DFT results

* reaction HfCp2Cl2(g) + 0.541 Si3H8(g) → HfSi(s) + 1.607 CpH(g) + 0.623 SiCl2(g) + 0.9836 C2H4(g) + 0.7541 HCl(g): RPBE//rev-vdW-DF2 (remark: this method missed its lab check, putting depositions too far uphill) reaction energy (electronic) 2.63 eV, Gibbs free energy of reaction at 200 °C and 1 bar partial pressure of each gas 0.98 eV, Gibbs free energy of reaction at 300 °C and 1 bar partial pressure of each gas 0.62 eV, Gibbs free energy of reaction at 400 °C and 1 bar partial pressure of each gas 0.28 eV
* reaction 5 Ti(CH3)Cl3(g) + 21/2 SiH3CH3(g) → Ti5Si3(s) + 15/2 SiH2Cl2(g) + 1/2 H2(g) + 31/2 CH4(g): optB88-vdW//rev-vdW-DF2 (remark: this method missed its lab check, putting depositions too far uphill) reaction energy (electronic) -5.30 eV, Gibbs free energy of reaction at 200 °C and 1 bar partial pressure of each gas -7.62 eV, Gibbs free energy of reaction at 300 °C and 1 bar partial pressure of each gas -8.28 eV, Gibbs free energy of reaction at 400 °C and 1 bar partial pressure of each gas -8.92 eV